Simulation summary

According to TASK, extra O atom at an interstitial site near the amorphous HfO2/amorphous In2O3 interface (2.5 Å deep in the a-HfO2 layer measured from interface 1, with bonds to 2 Hf and 1 O when charged +2, and to 3 Hf when charged -2) (remark: one site in one model; a metastable level in HSE06; its depth differs with its charge; the same calculation in HSE06 missed its lab check) has a transition level above valence band of amorphous In2O3 (+2/+1) of 0.00 eV.